Computed values

With HSE06-D3//r2SCAN+rVV10, we obtain for N2H4 adsorbed on bare MgO(100) (coverage 0.71 per nm², intact) an adsorption energy (negative if bound) of -0.92 eV.